Rb2SeCl4I2 (I4/mmm)
functional: DFT-PBEsol
conduction-band effective mass: 0.28 mₑ

ZrAgCu (P-6m2, hexagonal)
functional: r2SCAN+rVV10
DOS within ~0.2 eV of E<sub>F</sub>: 0.639 states/eV per atom
average Fermi velocity: 4.735 10⁵ m/s
Drude ħω_p (rms average over x, y and z): 4.999 eV
ω<sub>p</sub> (basal plane): 4.632 eV
c-axis Drude plasma frequency: 5.663 eV
direction-averaged ρλ: 10.59 10⁻¹⁶ Ω m²

CaTiN<sub>2</sub> (R-3m, rhombohedral)
functional: hybrid DFT (HSE06)
theoretical lowest direct bandgap: 2.071 eV

Au<sub>3</sub>Cu<sub>5</sub> (Cmmm, orthorhombic), -2.4% equibiaxial strain in (001)
functional: DFT-PBEsol
remark: without LO-TO splitting
ω<sub>max</sub>(Γ): 228 cm^-1

Sc<sub>2</sub>Se<sub>2</sub>Te (Immm, orthorhombic)
functional: r2SCAN+SOC
conduction-band effective mass: 0.59 mₑ

ordered ZnS<sub>0.8</sub>Te<sub>0.2</sub> (P3m1, trigonal), [1-100] axis strained uniaxially by -3%
functional: Stillinger-Weber (force field)
lowest ω<sub>opt</sub>(Γ) (< 0 if imaginary): 23.04 cm^-1

RbSnH<sub>2</sub> (C2, monoclinic)
functional: hybrid DFT (HSE06)
remark: without LO-TO splitting
ω<sub>max</sub>(Γ): 1584 cm^-1

TiV<sub>2</sub>C<sub>2</sub> (R-3m, rhombohedral)
functional: OFR2
DOS within ~0.2 eV of E<sub>F</sub>: 0.343 states/eV per atom

ZrS<sub>2</sub> (C2/m, monoclinic)
functional: HSE06+D3(BJ)
theoretical E<sub>gap</sub>: 1.31 eV
experiment: ZrS2 (1T, P-3m1): band gap 1.68 eV

ordered Ga<sub>0.75</sub>Al<sub>0.25</sub>As (P-43m, cubic), constrained to the Ga<sub>3</sub>AlP<sub>4</sub> lattice
functional: hybrid DFT (HSE06)
theoretical lowest direct bandgap: 1.915 eV
experiment: Ga0.75Al0.25As (alloy, F-43m): band gap 1.81 eV (film, 300 K, direct, reflectivity)

Ba<sub>4</sub>Nb<sub>2</sub>O<sub>9</sub> (P6<sub>3</sub>/m, hexagonal)
functional: r2SCAN+D3(BJ)
remark: without LO-TO splitting
ω<sub>max</sub>(Γ): 800 cm^-1

Na<sub>2</sub>BeS<sub>2</sub> (Ibam, orthorhombic)
functional: DFT (r2SCAN)
conduction-band effective mass: 0.33 mₑ

ordered Sc<sub>0.25</sub>Ga<sub>0.25</sub>Al<sub>0.5</sub>N (Cmmm, orthorhombic), [100] axis strained uniaxially by +0.75%
functional: DFT-PBEsol
theoretical E<sub>gap</sub>: 2.09 eV

LiMgP (R-3m, rhombohedral)
functional: DFT (r2SCAN)
orientation-averaged phonon thermal conductivity at 300 K: 7.451 W/(m K)
in-plane (⊥ c) lattice thermal conductivity at 300 K: 8.363 W/(m K)
c-axis phonon thermal conductivity κ<sub>ph</sub> at T = 300 K: 5.627 W/(m K)
mean phonon thermal conductivity κ<sub>ph</sub> at 300 K, excluding phonon-isotope scattering: 7.653 W/(m K)

IrRuSi<sub>2</sub> (Pmn2<sub>1</sub>, orthorhombic)
functional: DFT (r2SCAN)
crystallographic density D<sub>x</sub>: 10.68 g/cm3
mean NN distance: 2.428 Å
lattice parameter along the a axis: 2.979 Å
lattice parameter b: 5.705 Å
c-axis lattice parameter: 6.392 Å
mean distance between the ruthenium site and the 10 closest atoms: 2.651 Å

Y<sub>4</sub>S<sub>2</sub>TeSeH<sub>4</sub> (C2/m, monoclinic)
functional: SCAN
remark: doubtful: it includes the strain energy of another functional's geometry
ΔE<sub>f</sub>: -1.60 eV/atom